r2SCAN shifted to the HSE06 gap predicts that BaHAsO4·H2O [Pbca, orthorhombic] has an index of refraction along a at a wavelength of 589 nm of 1.65, a refractive index n along [010] at λ = 589 nm of 1.66 and a refractive index n in the crystallographic c direction at λ = 589 nm of 1.66. Experimentally, BaHAsO4(H2O)1 (phase not stated) has a refractive index of 1.635 (at 589 nm).
DFT (r2SCAN) predicts that AuLa2Pt3Si4 [P-4m2, tetragonal] has an elastic constant C11 of 238 GPa, an elastic constant C12 of 79.2 GPa, an elastic constant C13 of 114 GPa, an elastic constant C33 of 229 GPa, an elastic constant C44 of 77.9 GPa and an elastic constant C66 of 41.1 GPa.
r2SCAN+rVV10 gives CaLa3Sb4 [Pm-3m] a position of the reflectivity dip of 600 nm and a reflectance at the dip minimum of 29 %.
DFT (r2SCAN) predicts that Au3Pd4Y [Pmma, orthorhombic] has a shortest Pd–Au distance of 2.76 Å and a shortest Y–Pd distance of 2.89 Å.
r2SCAN+rVV10 gives NaLiPuCl6 [P-31c] a K/μ of 2.09, a longitudinal speed of sound of 3.20 km s⁻¹, a shear sound velocity of 1.73 km s⁻¹, a mean sound velocity vm of 1.93 km s⁻¹, a Debye temperature (ΘD) of 197 K and a κph,min of 0.43 W m-1 K-1.
hybrid DFT (HSE06) predicts that NbO4V [C222_1, orthorhombic] has a maximum absolute local magnetic moment on V (atomic-sphere integration) of 1.54 μ_B.
DFT (r2SCAN) predicts that MnSe3SnV [Cmcm, orthorhombic] has an enthalpy of formation of -0.67 eV atom⁻¹.
r2SCAN shifted to the HSE06 gap predicts that SrGaAtO6 [P-31c] has a no(589 nm) of 2.04 and a refractive index n in the crystallographic c direction at λ = 589 nm of 1.93.
r2SCAN+U gives MgCrV(PO4)2(OH)2 [P-1] an electron effective mass along [010] of 1.4 m0.
r2SCAN+rVV10 predicts that (H3O)2SiF6·2H2O [P2_1/c, monoclinic] has an energy separation between the two highest valence bands of 0.00 eV.
DFT (r2SCAN) gives InMn8V3 [P3m1, trigonal] a number of electrons in occupied 5p states per In atom of 2.9 and an occupied In 5p band center relative to the Fermi level of -3.37 eV.
DFT (r2SCAN) gives Ca2AgGe3 [Fmmm] a silver electric field gradient (Vzz) of 11.0 ×10²¹ V/m² and an asymmetry parameter of the electric field gradient at Ag of 0.04.